C3H10Cl5Hg2N in P-1 | r2SCAN+rVV10 shifted to the HSE06 gap | direct absorption onset at α = 1 μm⁻¹: 4.27 eV | theoretical absorption threshold measured from the band-gap energy: 0.11 eV | direct absorption onset at α = 10 μm⁻¹: 4.82 eV | direct optical absorption coefficient α at λ = 589 nm: 0.00 per μm | ideal solar cell efficiency for a 0.5 μm thick absorber with direct absorption only: 0.0 %
Hf2Al3 in P4/m, no. 83 | r²SCAN | dNN(Hf–Al): 2.78 Å | nearest-neighbour Al–Al distance: 2.83 Å